First-principles data

[HSE06 on r²SCAN+rVV10 geometries] anatase TiO2 with 4 Ti replaced by V and 1 Ti vacancy per 12 f.u., most stable arrangement identified, cell fully relaxed at 0 GPa (remark: the same calculation in r2SCAN+rVV10 missed its lab check; these methods wrongly put other TiO2 phases below rutile): energy relative to the rutile phase = -78.9 meV per formula unit
[PBEsol] anatase TiO2:Sr,Ta (1 Sr and 2 Ta at Ti sites, 16-formula-unit cell), most stable arrangement identified, cell fully relaxed at 0 GPa (remark: the same calculation in r2SCAN+rVV10 missed its lab check; the rutile cell can't hold a distortion that may lower it; these methods wrongly put other TiO2 phases below rutile): energy relative to the rutile phase = -65.1 meV per formula unit